Simulation summary

DFT (r2SCAN) run on TiCr [No. 11] finished: V/N = 15 Å³/atom
DFT (r2SCAN) run on Mn3Sn2Se2 [R-3m] finished: V/N = 21 Å³/atom
r2SCAN+rVV10 run on C38H30N2O2 [No. 2] finished: V/N = 9 Å³/atom
DFT (r2SCAN) run on Ti6NbPt5 [No. 10] finished: V/N = 16 Å³/atom
DFT (r2SCAN) run on Y2Fe2C3 [No. 12] finished: V/N = 12 Å³/atom
r2SCAN+rVV10 run on C15H9NO3 [No. 2] finished: V/N = 9 Å³/atom
DFT (r2SCAN) run on RhPt3Sn4 [No. 10] finished: V/N = 20 Å³/atom
DFT (r2SCAN) run on Ti(SO4)2 [R3] finished: V/N = 14 Å³/atom